compound & symmetry & system & functional & density of states within about 0.4 eV of the Fermi level [states/eV per atom] \\
\hline
Co4Si4TiV3 & Pm & - & PBEsol & 0.757 \\
GeIn2Te4 & - & substitutional chlorine on the tellurium site (6-fold site) in a sheet, 25% Cl doping & PBEsol & 0.406 \\
PtSSe & - & substitutional arsenic on the sulfur site in a sheet, 8.33% As doping & PBEsol & 0.299 \\
CGe2Pb2Sn & C2 & - & PBEsol+D3 & 0.243 \\